Calculated properties

T′-lanthanum cuprate (I4/mmm, no. 139) by PBEsol+DMFT -> largest lasting magnetic moment of any d shell in the paramagnetic regime 0.150 μB, largest instantaneous d-electron local moment 0.728 μB
GeSnO4 (I41md) by DFT (PBEsol) -> maximum zone-centre phonon frequency ω_max of the modelled cell 797.4 1/cm
Ca5CoO6 (C2/m, no. 12), fluorine substitutional on oxygen (F_O) (site 2 of 2), on 1 of 18 sublattice sites by r2SCAN meta-GGA -> net spin magnetisation per cell 8 μB, maximum site-projected spin moment 2.630 μB
Al2As2Cs2O9 (P-1, no. 2), germanium substitutional on arsenic (Ge_As), on 1 of 4 sublattice sites by HSE06 hybrid DFT -> unit-cell parameter a 5.134 angstrom, b 7.317 angstrom, unit-cell edge length c 8.258 angstrom, avg. dopant–NN distance (4 neighbors) 1.748 angstrom, relative change in mean atomic volume 0.673 %